amorphous HfO2 with 6.7 OH per nm², surface Hf atom (bonded to 6 O, and to N of the adsorbate; 1.4 Å below the adsorbate-free surface's top heavy atom) beside intact adsorbed ZrCp(NMe2)3, coverage 0.84 per nm²; HSE06 ΔSCF on r2SCAN+rVV10 geometries (remark: its lab check passed, but had no case like this; one small patch, and a learned potential made the glass; a bond of the surface opens; less sure for a transition metal in a compound); core-level Hf 4f7/2 binding-energy shift (relative to the substrate's own line) 0.62 eV